* isolated system of one neutral bromine atom and one neutral antimony atom, lowest state found, referenced to the free atoms: scalar-relativistic MP2 (remark: not checked against measurements) interatomic potential at 0.45 Å 3569.7 eV, interatomic potential at 0.5 Å 2593.9 eV, interatomic potential at 0.6 Å 1480.5 eV, interatomic potential at 0.7 Å 895.5 eV, interatomic potential at 0.8 Å 546.1 eV, interatomic potential at 0.9 Å 335.9 eV
* reaction Cu(dmap)2* → Cu(dmap)* + dmap* on Al-terminated θ-CuAl2(001) precovered with 15.9 Al per nm², 1.83 nm² cell, dmap: 1-dimethylamino-2-propoxide: harmonic transition-state theory on optB88-vdW//rev-vdW-DF2 (remark: the same calculation in rev-vdW-DF2 missed its lab check on clean surfaces' barriers; an adsorbed state may be short-lived; the surface itself rearranges; may be too fast, as any rise to the separated fragments isn't counted) log10(k_f/s⁻¹) at 200 °C 9.9, log10(k_f/s⁻¹) at 300 °C 10.1, log10(k_f/s⁻¹) at 400 °C 10.3
* a-SiO2 surface with an areal OH density of 4.1 × 10¹⁴ cm⁻², reaction O-H* + SiHCl3 → O-SiCl3* + H2 (first ligand exchange), 1.45 nm² surface cell: r2SCAN+rVV10 (remark: one patch of a glass that a learned potential made) ΔZPE‡ relative to the adsorbed pre-reaction complex -0.06 eV, ΔZPE‡ relative to the separated reactants -0.05 eV, zero-point vibrational energy (ZPVE) correction to the adsorption energy prior to reaction 0.01 eV, ZPE(separated products) − ZPE(separated reactants) -0.22 eV
* F/Si(100)-(2×1) with F-Si-Si-F dimers, etch step (*Si)SiF3 + HCl(g) → *SiH + SiClF3(g) (HCl breaking the last Si-Si back bond; once the site has reacted with 2 F2), 1.18 nm² supercell: r2SCAN+rVV10 (remark: its k-points omit Γ, so the gap may be too wide) highest occupied level of the slab relative to the vacuum level before reaction -6.89 eV, pre-reaction lowest unoccupied energy level of the slab with respect to vacuum -5.26 eV
* free-standing 2H-MoS2 monolayer with Sn at the Mo site: rev-vdW-DF2 (remark: such values missed their lab check) charge-state transition level (+/0) referenced to the VBM 0.08 eV, charge-state transition level (+/0) under the CBM 1.64 eV, position of the +1/0 defect transition level relative to E_vac -6.08 eV, charge-state transition level (0/-) referenced to the VBM 0.95 eV, charge-state transition level (0/-) under the CBM 0.78 eV, position of the 0/-1 defect transition level relative to E_vac -5.21 eV
* the aqueous equilibrium [BiCl3(H2O)3] + Cl⁻ ⇌ [BiCl4(H2O)2]⁻ + H2O: PBE0-D3(BJ)/SMD//B3LYP-D4 with no outer waters (remark: the same calculation in ωB97M-V/SMD missed its lab check; the method's mean absolute error on like measurements is 8.8 log units) lg K for complex formation at 25 °C 7.6
* Ga-doped m-Hf0.5Zr0.5O2 (P21/c), 6.25 cat% Ga, with 1.56% compensating O vacancies, epitaxially strained to the (001) plane of the polar phase at +2% biaxial strain, in its own lowest-energy orientation, single Hf15Zr15Ga2O63 SQS: GGA-PBEsol (remark: not checked against measurements) mean strain-clamped static permittivity, electronic plus ionic 19.3, static permittivity normal to the film at fixed strain, with its long axis in the film's plane and its twofold axis in the film's plane 21.6, average high-frequency dielectric constant ε_∞ 5.05, smallest principal component of the clamped static dielectric tensor 16.4, intermediate principal component of the static permittivity tensor (clamped) 19.6, highest principal component of the static clamped-strain permittivity 21.7
* H atom in an interstitial site at the Σ5 (310) symmetric tilt grain boundary with tilt axis [001] in fluorite CoSi2, most stable site, solute coverage of 1 atom per 0.89 nm²: r²SCAN r_min(H–Co) measured from the solute 1.61 angstrom, r_min(H–Si) measured from the solute 1.92 angstrom, atoms-in-molecules (AIM) charge of the H solute atom -0.23 e, H solute Voronoi volume 9.1 Å3
* the gas-phase dissociative electron attachment e⁻ + WEtCl5 → WCl5 + C2H5⁻: r2SCAN-D4//ωB97X-D3(BJ) (remark: not checked against measurements) 0 K thermochemical threshold energy 1.36 eV
* the gas-phase dissociative electron attachment e⁻ + MnBr(CO)3 → Mn(CO)3⁻ + Br: PBE0-D3(BJ)//ωB97X-D3(BJ) (remark: not checked against measurements; the double hybrid and the other functionals disagree; a ground state's spin is unsure) 0 K thermochemical threshold energy 2.01 eV
* gaseous TiCpH⁻, quartet, anion of: (cyclopentadienyl)hydridotitanium: r2SCAN-D4//ωB97X-D3(BJ) (remark: the doublet is spin-contaminated, so the true gap may differ much; a ground state's spin is unsure; more diffuse functions might bind the anion more) electronic spin-state splitting E_doublet − E_quartet 0.28 eV
* pristine Mo(110), reaction SiH2(NEt2)2 → SiH(NEt2)2* + H* (SiH2(NEt2)2 = bis(diethylamino)silane) at a full inhibitor layer of (dimethylamino)trimethylsilane (bound by SiMe3(NMe2) → SiC5H14N* + ½ H2; 2.0 per nm²), lateral cell area 1.54 nm², under 10 Pa of gas: transition-state theory on rev-vdW-DF2//r2SCAN+rVV10 (remark: not checked against measurements; from a constrained structure, not a true saddle; the inhibitors move aside, over an unknown barrier; the top may be a constrained point on the way into the layer; with estimated vibrations) Arrhenius activation energy at 250 °C, relative to the adsorbed state 0.77 eV, log k (base 10, k in s⁻¹) for the surface reaction from the adsorbed state at 250 °C 4.6, log10 of the rate constant of the reverse reaction in s⁻¹ at 250 °C -2.6, log10 of the fraction of impinging molecules that react at 250 °C -10.4
* La2PBr2 in P-3m1, DFT-r2SCAN optimised crystal structure: r2SCAN with spin–orbit coupling + Boltzmann transport with a constant mean free path (remark: not checked against measurements; without dispersion, so weakly bound layers or chains may lie too far apart) orbital MR (B ⊥ I, Bλ = 100 T nm, three-axis average) 0.43 %, orbital MR (B ⊥ I, Bλ = 1000 T nm, three-axis average) 30 %, relative resistivity change from orbital motion in a longitudinal magnetic field, averaged over three axes at Bℓ = 100 T nm 0.15 %, relative resistivity change from orbital motion in a longitudinal magnetic field, averaged over three axes at Bℓ = 1000 T nm 12 %
* amorphous Hf2Si2O5N2, reaction Hf-O + HF → Hf-F + H-O of one molecule with one Hf-O bond, at one 1.89 Å bond picked as typical, with the attacked Hf bonded to 3 O and 2 N, and the leaving O to 1 Si and 1 Hf at an angle of 157° to the bond: PBE0-D3(BJ) on r2SCAN+rVV10 geometries (remark: not checked against measurements; a learned potential made the glass; the search is unsure in glasses with a metal) initial-state energy (molecule next to the bond) referenced to the free gas and the bare glass -0.48 eV
* SiMe3(OMe) adsorbed on hydroxylated monoclinic HfO2(-111), with 2.3 terminal OH and 2.3 bridging OH per nm², adsorbed as the whole molecule, 0.76 per square nanometre: RPA@PBEsol//r2SCAN+rVV10 (remark: not checked against measurements; at best metastable, as a reacted form is lower in r2SCAN+rVV10) E_ad (negative values indicate attraction to the surface) -1.13 eV
* amorphous Al2O3 film surface with an areal OH density of 7.2/nm², SnCl4 adsorbed, 1.11 nm² surface unit cell: r2SCAN+rVV10 (remark: one patch of a glass that a learned potential made; the slab has a lower form) adsorption-induced dipole moment per cell, positive if its positive end points away from the surface -0.64 e Å, ΔZPE for adsorption 0.05 eV, harmonic-limit adsorption entropy at 250 °C, 1 bar -187 J/(mol K)
* the reactant complex of the gas-phase reaction Si(CH3)3(OCH3) + Si(O)(OSiH3)3 → Si(CH2)(CH3)2(OCH3) + Si(OH)(OSiH3)3, doublet; second reactant: a molecular model of a non-bridging oxygen, which is an Si-O radical; surface modeled: silica: ωB97X-D3(BJ) molar entropy at 298 K and 1 bar referenced to the isolated reactants -216.4 J/(mol K), q_Hirshfeld (first reactant fragment) 0.14 e, α minus β electron population on the first reactant's atoms 0.10
* CH3C(C)C(CH3)CHO adsorbate on Ru(10-15): RPBE//rev-vdW-DF2 (remark: the same calculation in rev-vdW-DF2 missed its lab check) formation energy referenced to gas-phase CH4, H2O and H2 6.45 eV
* amorphous In-Ga-Zn-O (In:Ga:Zn = 5:1:6), O atom (bonded to 2 In and 1 Ga; 3.01 Å from the defect) at an O vacancy holding two H (charge 0; as two H on metals; the missing O was bonded to 1 In, 1 Ga and 1 Zn; nearest metals Zn at 1.9 Å, Ga at 1.9 Å, In at 2.3 Å, Zn at 3.4 Å and Zn at 3.5 Å): HSE06 on r2SCAN geometries (remark: such values missed their lab check; a learned potential made the glass) ¹⁷O quadrupole coupling constant (C_Q) -4.56 MHz
* dissociative electron capture by gaseous NbOF3 to give NbF3⁻ and atomic oxygen: ωB97M-V//ωB97X-D3(BJ) (remark: not checked against measurements; a ground state's spin is unsure) 0 K thermochemical threshold energy 6.53 eV
* hexagonal La2O3 in P-3m1, Y(La) defect, total magnetic moment 1 μB for q = +1 and 0 μB for q = 0: HISS (remark: the host also self-traps holes; such barriers missed their lab check, and real ones can be far lower) hole capture barrier E_b (classical, CCD, initial charge state q = 0) 0.01 eV, non-radiative hole-capture barrier by Marcus theory, starting from charge state 0 0.01 eV
* Al5Mo in R-3c, Mo_Al–V_Al defect complex: r²SCAN (remark: this method missed its lab check on diffusion in compounds) defect formation energy (effective), E_f^eff, for the on-stoichiometry crystal at 300 °C 3.26 eV
* amorphous In-Ga-Zn-O (In:Ga:Zn = 3:1:2), Zn atom (bonded to 4 O; to 5 O without the defect; 3.88 Å from the defect) at an O vacancy (charge +2; the missing O was bonded to 2 In, 1 Ga and 1 Zn; nearest metals In at 2.1 Å, In at 2.3 Å, Ga at 2.4 Å, Zn at 2.9 Å and Ga at 3.3 Å): r²SCAN (remark: such values missed their lab check; a learned potential made the glass; includes a lasting rearrangement of the glass) ⁶⁷Zn quadrupolar coupling constant C_Q -18.4 MHz, asymmetry parameter of the nuclear quadrupole interaction 0.83
* the gas-phase dissociation SiCl(OMe)⁻ → SiCl⁻ + OCH3: ωB97M-V//ωB97X-D3(BJ) (remark: not checked against measurements) dissociation energy D_0 4.04 eV